Crystal	System	Method	Remark	Defect-induced C 1s BE shift without final-state effects (mean of 2 atoms 3.1 Å from the defect center) [eV]
SiO2 on the polar faces of 4H-SiC (model 3)	interstitial C (charge -1; spin moment 1 μB; 0.4 Å into the amorphous SiO2 from the interface at the C face (000-1) of 4H-SiC; nearest its centre are C at 0.0 Å, O at 1.4 Å and C at 1.4 Å) in a stack	PBEsol on HSE06 geometries	atoms' shifts narrowly missed their lab check; one small model of the interface; a lower structure may be missing	-0.46